| crystal | case | functional | shortest bond length Al-Ni [Å] | longest bond length Al-Ni [Å] | shortest bond length Al-Al [Å] | longest bond length Al-Al [Å] | bond length Al-N (to the adsorbate) [Å] |
|---|---|---|---|---|---|---|---|
| bare NiAl(110) surface | surface Al atom (bonded to 6 Ni and 4 Al, and to N of the adsorbate; level with the adsorbate-free surface's top heavy atom) beside intact adsorbed Co(CO)3(NO), coverage 1.08 per nm² | r2SCAN+rVV10 | 2.40 | 2.68 | 2.85 | 2.99 | 1.90 |